reaction 1/2 [RuF5]2(g) + 5/8 Si2H6(g) → Ru(s) + 5/4 SiF4(g) + 15/8 H2(g)
functional: optB88-vdW//rev-vdW-DF2
remark: this method missed its lab check, putting depositions too far uphill
reaction energy without zero-point or thermal corrections: -9.83 eV
reaction free energy at 200 °C with each gas at 1 bar: -10.93 eV
reaction free energy at 300 °C with each gas at 1 bar: -11.14 eV
reaction free energy at 400 °C with each gas at 1 bar: -11.35 eV

reaction Ti(N(CH3)2)4(g) + 2 SiH2Cl2(g) → TiSi2(s) + 4 CH3NCH2(g) + 2 H2(g) + 4 HCl(g)
functional: r²SCAN+rVV10//rev-vdW-DF2
remark: this method missed its lab check, putting depositions too far uphill
reaction energy without zero-point or thermal corrections: 8.57 eV
reaction free energy at 200 °C with each gas at 1 bar: 3.36 eV
reaction free energy at 300 °C with each gas at 1 bar: 2.43 eV
reaction free energy at 400 °C with each gas at 1 bar: 1.49 eV

reaction Mo(CH2CHCH2)Cp(CO)2(g) + 3 CH3CH(CH3)OH(g) → Mo(s) + 3 CH3C(CH3)O(g) + 8/3 CH3CHCH2(g) + 2 CO(g)
functional: r²SCAN+rVV10//rev-vdW-DF2
remark: this method missed its lab check, putting depositions too far uphill
reaction energy without zero-point or thermal corrections: 3.05 eV
reaction free energy at 200 °C with each gas at 1 bar: -0.55 eV
reaction free energy at 300 °C with each gas at 1 bar: -1.22 eV
reaction free energy at 400 °C with each gas at 1 bar: -1.89 eV

reaction Ti(C6H6)2(g) + 6 AlH(CH3)2(g) → TiAl(s) + 5 Al(CH3)3(g) + 3/2 C6H6(g)
functional: r²SCAN+rVV10//rev-vdW-DF2
remark: this method missed its lab check, putting depositions too far uphill
reaction energy without zero-point or thermal corrections: -5.17 eV
reaction free energy at 200 °C with each gas at 1 bar: -4.22 eV
reaction free energy at 300 °C with each gas at 1 bar: -4.14 eV
reaction free energy at 400 °C with each gas at 1 bar: -4.06 eV